- Al₂MgSe₄ (space group I4̄, tetragonal), neutral vacancy on the aluminum sublattice (site 1 of 2), 35 atoms per supercell: TASK cell spin magnetic moment 0.995 Bohr magnetons, maximum site-projected spin moment 0.284 Bohr magnetons